First-principles data

Task: estimate the PBEsol result for a (110) slab of gallium phosphide (GaP) (11.7 Å slab) (remark: doubtful: it includes the strain energy of another functional's geometry).
Answer: surface energy 0.88 J/m2
Measurements on it find a surface energy of 0.94 J/m² ((110) face, fracture energy, fracture experiments).

Task: estimate the r2SCAN result for a neutral C-on-Si antisite in TaSiC2 in R3m (28-atom cell).
Answer: mean outward shift of the defect site's first shell of neighbours -0.246 Å and largest shift of a host atom 0.355 Å

Q: What does HSE06@PBE give for a (100) slab of TaNbO5 (tantalum niobium oxide) in Pmn21 (9.6 Å slab)?
A: The electron affinity is 3.36 eV.

Q: What does r2SCAN+rVV10 give for Bi2Sb2Se3Te3 in Pm (remark: doubtful: it includes the strain energy of another functional's geometry)?
A: The energy of formation is -0.26 eV/atom.

Q: What does rSCAN give for the GaAlNP(11-20) surface in P3m1 (5.3 Å slab) (remark: doubtful: it includes the strain energy of another functional's geometry)?
A: The surface energy is 0.75 J/m2.

Task: estimate the PBEsol result for the intermetallic Mg3Cd(111) surface in Pm-3m (12.7 Å slab).
Answer: computed band gap 0.00 eV

Q: What does CHGNet 0.3.0 (machine-learned potential) give for SnSiO4 in Cmmm?
A: The volume is 10.2 Å³/atom.

Q: What does PBE+D3(BJ) give for Bi3Se4 (bismuth selenide) in R-3m?
A: The lattice constant a is 4.324 Å and the lattice constant c is 36.73 Å.
As measured, it has a = 4.23, c = 40.5 Å (rhombohedral, related to tetradymite, hexagonal axes, electron diffraction).